When the reaction O-H* + Ru(EtCp)(NC4H4) → O-Ru(EtCp)* + pyrrole (Ru(EtCp)(NC4H4) = (ethylcyclopentadienyl)(pyrrolyl)ruthenium) at a full inhibitor layer of (dimethylamino)trimethylsilane (bound by SiMe3(NMe2) + H* → SiC3H9* + C2H7N; 0.7 per nm²) on methylated a-SiO2 representing SiOCH, with surface densities of 2.8 nm⁻² for Si-CH3 and 1.4 nm⁻² for OH (1.45 nm² cell) is calculated with r2SCAN+rVV10 (remark: not checked against measurements; from a constrained structure, not a true saddle; one patch of a glass that a learned potential made; the slab may have a lower form; the true top may be higher), the transition-state energy (relative to the separated reactants) is 0.43 eV, the activation barrier (from the adsorbed state) is 1.11 eV and the shift of the transition-state energy by the inhibitor (inhibited less uninhibited surface, each at its best site) is 0.28 eV.